r2SCAN+rVV10 predicts that KSrI2Br (Cmcm) has a m*h,∥c of 1.3 m₀, a hole effective mass along the b axis of 2.2 m₀ and a hole effective mass along [100] of 3.0 m₀. r2SCAN+rVV10 gives Cs2BaPbSb2 (No. 26) a hole effective mass along [100] of 0.47 m₀, a hole effective mass along the b axis of 0.61 m₀ and a m*h,∥c of 0.72 m₀. r2SCAN+U+rVV10 gives AgCrF6 (No. 2) an effective hole mass at 17 degrees from the direction perpendicular to the a–c plane of 4.1 m₀, an effective hole mass 21° away from the [1−1−1] direction of 5.2 m₀ and an effective hole mass 11° away from the [01−1] direction of 7.5 m₀. r2SCAN+rVV10 predicts that TlCdCl2F (No. 11) has a mh at 6° to [100] of 1.5 m₀, a hole effective mass along the b axis of 2.5 m₀ and a mh* (6° from c*) of 8.2 m₀. r2SCAN+U+rVV10 gives Rb3K3MnBr8 (No. 166) an ab-plane hole mass of 12 m₀ and a m*h,∥c of 23 m₀. r2SCAN+rVV10 gives C5H4AgF3N2O3S (No. 15) a hole effective mass along the b axis of 1.9 m₀ and a m*h,∥c of 25 m₀. r2SCAN+U+rVV10 gives NaTl2MnCl6 (No. 87) an ab-plane hole mass of 2.7 m₀ and a m*h,∥c of 2.6 m₀. r2SCAN+U gives KCoO2 (No. 129) an ab-plane hole mass of 1.1 m₀. r2SCAN+rVV10 gives K3Sm2TbSe6 (No. 12) a hole effective mass along the b axis of 0.51 m₀, a hole effective mass along [100] of 0.52 m₀ and an effective hole mass along the ab-plane normal of 2.8 m₀. r2SCAN+U gives Li3Mn2Cl7 (No. 36) a m*h,∥c of 3.7 m₀, a hole effective mass along [100] of 19 m₀ and a hole effective mass along the b axis of 24 m₀. r2SCAN predicts that Ca2YNpN4 (No. 10) has a hole effective mass along the b axis of 0.80 m₀, an effective hole mass 13° away from the [101] direction of 7.9 m₀ and an effective hole mass 14° away from the [10−1] direction of 31 m₀. r2SCAN+rVV10 predicts that Ag(O2)2F (No. 12) has a mh* (12° from c*) of 1.4 m₀, a mh at 12° to [100] of 1.9 m₀ and a hole effective mass along the b axis of 2.4 m₀. r2SCAN+U gives Co2FeF6 (No. 12) a mh* along [10−1] of 19 m₀ and a hole effective mass along the b axis of 20 m₀. r2SCAN+rVV10 gives C9H10AgNO3 (No. 4) a hole effective mass along the b axis of 1.9 m₀, a mh at 19° to [100] of 2.0 m₀ and a mh* (19° from c*) of 4.1 m₀. r2SCAN+rVV10 predicts that Cs5SbO4F2 (No. 38) has a hole effective mass along [100] of 1.2 m₀ and a hole effective mass along the b axis of 42 m₀. r2SCAN+rVV10 gives Ra2OIF (No. 12) a hole effective mass along the b axis of 1.8 m₀. r2SCAN+rVV10 predicts that Rb3TlTe4 (No. 71) has a hole effective mass along the b axis of 0.84 m₀, a hole effective mass along [100] of 2.1 m₀ and a m*h,∥c of 7.0 m₀. r2SCAN+rVV10 gives C15H17NO5S2 (No. 4) a mh at 2° to [100] of 27 m₀ and a hole effective mass along the b axis of 46 m₀. r2SCAN gives KTeOF3 (No. 4) an effective hole mass 10° away from the [101] direction of 20 m₀ and a hole effective mass along the b axis of 34 m₀. r2SCAN predicts that RbC3O3 (No. 12) has a mh at 4° to [100] of 3.4 m₀, a hole effective mass along the b axis of 8.2 m₀ and a mh* (4° from c*) of 21 m₀. r2SCAN+rVV10 gives SrAsS3 (No. 1) a mh at 22° to [100] of 2.0 m₀, an effective hole mass 23° away from the [1−11] direction of 4.0 m₀ and an effective hole mass 12° away from the [1−1−1] direction of 7.3 m₀. r2SCAN predicts that BaWN3 (P21/c) has a hole mass 8° off the bc-plane normal of 0.63 m₀, a hole effective mass along the b axis of 2.3 m₀ and a hole effective mass at 8° from the c axis of 4.6 m₀. r2SCAN predicts that Ba2CeAg5S6 (C2/m) has a hole effective mass along the b axis of 46 m₀. r2SCAN+rVV10 gives C2H6Br2S (P21/c) a mh at 12° to [100] of 3.5 m₀, a hole effective mass along the b axis of 3.8 m₀ and a mh* (12° from c*) of 12 m₀.